Simulation summary

Ag on Si's site in 3C-SiC in F-43m (neutral, 3 unpaired electrons) was studied in PBEsol (partly with r²SCAN force constants) + T-matrix (remark: not checked against measurements; leaves out scattering by the defect's spin or reorientation; from a small supercell, whose images affect the defect strongly), where its frequency of resonant phonon scattering equals 3.6 THz.